Computed values

We ran B2GP-PLYP-D3(BJ)//ωB97X-D3(BJ) on the gas-phase dissociative ionization e⁻ + CoCp(CO)(PH3) → Co(CO)(PH3)⁺ + Cp + 2 e⁻ (remark: not checked against measurements) and found that its 0 K thermochemical limit for the reaction is 10.57 eV. When the gas-phase reaction e + RuFCl → RuF + Cl⁺ + 2e is calculated with CCSD(T)//ωB97X-D3(BJ) (remark: not checked against measurements), the 0 K thermochemical limit for the reaction is 17.27 eV.